First-principles data

[r²SCAN] SnGe2Te3 (P4/mmm): heat of formation = -0.06 eV per atom
[r²SCAN] Sn4GeSiO8 (P3m1): heat of formation = -1.47 eV per atom
[revPBE] Sr2HfSnO6 (Fm-3m): heat of formation = -2.63 eV per atom
[MACE-MPA-0+D3(BJ) (machine-learned potential)] BaSrPt2O6 (P-6m2): heat of formation = -1.61 eV per atom
[rSCAN] NbWSe4 (Cmmm) (remark: doubtful: it includes the strain energy of another functional's geometry): heat of formation = -0.43 eV per atom
[PET-OMat-S (machine-learned potential)] Mo2SSeTe2 (P-6m2), P-6m2 order with 14% unlike pairs (remark: doubtful: it includes the strain energy of another functional's geometry): heat of formation = -0.48 eV per atom
[WC] WTa3N4 (P-3m1) (remark: doubtful: it includes the strain energy of another functional's geometry): heat of formation = -1.02 eV per atom
[GGA-PBEsol] HfZr3Se8 (P-42m) (remark: doubtful: it includes the strain energy of another functional's geometry): heat of formation = -1.09 eV per atom
[LDA] ScMn6Sn6 (P6/mmm) (remark: doubtful: it includes the strain energy of another functional's geometry): heat of formation = -0.06 eV per atom
[PET-OMat-S (machine-learned potential)] YSc2AlN4 (I-4m2): heat of formation = -1.54 eV per atom
[SevenNet-l3i5 (machine-learned potential)] MnAg2Sn (Fm-3m): heat of formation = 0.12 eV per atom
[LDA] ScIn3Ga2P6 (Cm) (remark: doubtful: it includes the strain energy of another functional's geometry): heat of formation = -0.36 eV per atom
[PET-MAD-S 1.6+D3(BJ) (machine-learned potential)] YSc2GaN4 (R3m): heat of formation = -1.68 eV per atom
[r²SCAN] NbP (P63/mmc): heat of formation = -0.69 eV per atom
[LDA] Ga2Te3 (R-3m): heat of formation = -0.21 eV per atom [experiment: Ga2Te3 (F-43m): formation enthalpy = -199 kJ/mol, or -0.4125 eV/atom (298 K, calorimetry)]
[GGA-PBEsol] PtCuAl2 (P4/mmm): heat of formation = -0.62 eV per atom